HfTi3Se8 (space group P1) / SCAN (remark: doubtful: it includes the strain energy of another functional's geometry) / energy of mixing ΔE_mix (reference states: HfSe2 and TiSe2, both in space group P21/c): 7.877 meV per atom
HfTiSe4 (space group P21) / SCAN (remark: doubtful: it includes the strain energy of another functional's geometry) / energy of mixing ΔE_mix (reference states: HfSe2 and TiSe2, both in space group P21/c): 10.46 meV per atom
Hf3TiSe8 (space group P1) / B1WC (remark: doubtful: it includes the strain energy of another functional's geometry) / energy of mixing ΔE_mix (reference states: HfSe2 and TiSe2, both in space group P21/c): 10.07 meV per atom